melt-quenched amorphous InGaZnO4 (quench rate 270 K/ps), 14 O atoms (those within 4 Å of the defect) at an O vacancy holding one H (charge +1; as H on metal; the missing O was bonded to 2 In and 1 Zn; nearest metals Zn at 1.9 Å, In at 2.1 Å, In at 2.3 Å, Ga at 3.2 Å and Ga at 3.3 Å) by r2SCAN meta-GGA (remark: not checked against measurements; a learned potential made the glass; without the cell's charged background, about 0.2 eV higher per unit of positive charge) -> average O 1s XPS binding-energy shift (initial-state approximation, referenced to the same atoms without the defect) 0.20 eV